DFT results

ruthenium in P63/mmc, [-12-10]-oriented step edge, as found on vicinal surfaces inclined toward (0001), on the (10-11) face, unreconstructed, terrace ending in a close pair of planes, one layer high, from the vicinal (30-34) surface with terraces 15.6 Å wide, second lowest-energy edge termination in PBEsol, whose least coordinated atom is Ru with 7 neighbours
functional: r²SCAN+rVV10 on rescaled PBEsol geometries
remark: run without spin, though a magnetic state lies lower; such dipoles came out smaller than the few measured ones
step dipole moment per period (positive if it lowers the work function): 0.204 D

Cl-loss channel forming AlCl(PH3)⁻ in DEA to gaseous AlCl2(PH3)
functional: PBE0-D3(BJ)//ωB97X-D3(BJ)
remark: not checked against measurements
thermochemical threshold energy at 0 K: 3.16 eV

bare Mo(110) surface, reaction MoOCl4 → MoCl4* + O*, 1.12 nm² cell
functional: RPBE//r²SCAN+rVV10
remark: not checked against measurements
reaction energy (from the separated reactants to the adsorbed products, with the surface annealed): -5.03 eV

otherwise H-passivated Si(001)-(2×1) surface, band of the wag of SiH2 bonded to two Si (mixed with the twist of SiH2 bonded to two Si; one mode per cell) at the reacting site after the step Si2H6(g) → Si2H5* + H* (at the two atoms of one dimer (bare Si and bare Si)), 2.4 nm² cell
functional: r²SCAN+rVV10
remark: the product may have lower forms
harmonic wavenumber: 700 cm-1
harmonic wavenumber with D in place of H: 538 cm-1

Ba-substituted polar orthorhombic Hf0.5Zr0.5O2 with Ba on 6.25% of cation sites and 3.12% of the O sites vacant to compensate it, stress-free, one quasi-random Hf15Zr15Ba2O62 cell, uniform polarization reversal with oxygen crossing the cation planes, through Pbcm
functional: r²SCAN+rVV10
mean travel of the anions relative to the cations: 0.646 Å
effective charge of an anion over its travel: -2.04 e

bare Cu(111), reaction WCl5 → WCl4* + Cl* (dissociative adsorption), 0.88 nm² cell
functional: r²SCAN+rVV10
remark: this method missed its lab check on barriers
activation barrier (from the adsorbed state): 0.22 eV
transition-state energy (relative to the separated reactants): -2.59 eV
reverse barrier: 0.26 eV

bare (10-10) face of AlN, surface Al atom (bonded to 3 N, and to C of the adsorbate; 0.1 Å above the adsorbate-free surface's top heavy atom) beside reacted CF2 (split into CF (on Al and N) and F (on Al)), coverage 1.08 per nm²
functional: PBEsol ΔSCF on r²SCAN+rVV10 geometries
remark: its lab check passed, but had no case like this; its calibration, in a metal, may not carry over; other products may be lower
core-level Al 2p3/2 binding energy (from the vacuum level of the adsorbate-free surface, calibrated to one measured line): 78.31 eV

AsH3⁺ + AlH2 + 2e⁻ fragmentation channel of gas-phase AlH2(AsH3) under electron impact
functional: r²SCAN-D4//ωB97X-D3(BJ)
remark: not checked against measurements
thermochemical threshold energy at 0 K: 10.24 eV

molecular H2 trapped interstitially in an amorphous In/Ga/Zn oxide, In:Ga:Zn = 5:1:6, mean over sites beside voids
functional: DD-PBE0
remark: a learned potential made the glass; not checked against measurements
lowest single-hop barrier (charge 0, from H2 to one H on metal and a hydroxyl): 0.44 eV
lowest single-hop barrier (charge 0, H2 moves to another place): 1.06 eV

the gas-phase reaction Sb(NEtMe)3 + H2O → Sb(NEtMe)2(OH) + HNEtMe
functional: CCSD(T)//PBE0-D3(BJ)
remark: not checked against measurements; the barrier from the reactants' complex may be much higher
activation enthalpy at 298 K (one step, from separated reactants): 26.0 kJ/mol

antipolar Pbca phase of ZrO2 with Pb substituted on 6.25% of the cation sites and 3.12% of the O sites vacant for charge compensation, stress-free, one quasi-random Zr30Pb2O62 cell
functional: r²SCAN+rVV10
remark: not checked against measurements
calculated band gap (counting any defect levels): 3.26 eV

fluorite NiSi2(111) slab with 15.9 O atoms per nm² placed at random on its Si-terminated surface and then annealed, mean of 2 samples, cut with its top layer 0.78 Å above the next (Ni) layer, 151 Å² surface cell
functional: r²SCAN + Boltzmann transport
remark: this method missed its lab check on pure metals
diffuseness 1 - p of electron scattering (share of drift momentum lost, 0 if specular): 0.734
added resistivity times thickness per surface of a thick film: 22.25 μΩ cm nm

β-silicon nitride in P63/m, interstitial titanium atom (Ti_i), net spin 2 μB at charge 0 and 1 μB at charge -1, in a metastable form at charge -1
functional: DFT (r2SCAN)
remark: one charge is never the lowest (negative U)
mass-weighted displacement ΔQ between the charge states (0/-1): 1.14 amu^½ Å
largest displacement of an atom between the charge states (0/-1): 0.08 Å

amorphous InGaO_x (In/Ga = 1/2), Ga atom (bonded to 5 O; to 6 O without the defect; 2.42 Å from the defect) at an O vacancy holding one H (charge +1; as H on metal; the missing O was bonded to 1 In and 3 Ga; nearest metals Ga at 2.1 Å, Ga at 2.1 Å, In at 2.2 Å, Ga at 2.4 Å and Ga at 3.2 Å)
functional: DFT (r2SCAN)
remark: such values missed their lab check; a learned potential made the glass
quadrupole coupling C_Q of ⁷¹Ga: -19.6 MHz
field-gradient asymmetry η: 0.85

Ta,N-codoped polar orthorhombic ZrO2 (Pca2₁) with Ta on 3.12% of cation sites and N on 1.56% of anion sites, stress-free, one quasi-random Zr31TaO63N cell, single domain, axis 1 the long one and 3 along the polarization as counted from fluorite
functional: DFT-PBEsol
remark: not checked against measurements
piezoelectric constant d33: -2.2 pm/V
piezoelectric constant d31: -2.7 pm/V
piezoelectric constant d32: -3.1 pm/V
piezoelectric constant d15: -3.5 pm/V
piezoelectric constant d24: 9.8 pm/V
piezoelectric constant d33,f of a clamped film (along c): -4.10 pm/V

Cl substituting for Co at the coincidence interface of Si-terminated CoSi2(111) with N-terminated wurtzite AlN(000-1), one solute atom per 1.10 nm², matched at 9:13 surface cells, rotated by 13.9°, AlN strained by 0.7% and 0.7%
functional: RPBE
remark: the same calculation in r2SCAN missed its lab check; an idealized interface, with no sites tried inside the AlN; the conductor would break within itself first
Rice-Wang change in the work of separation per solute atom (negative if embrittling) (solute on the CoSi2 fracture surface): -2.14 eV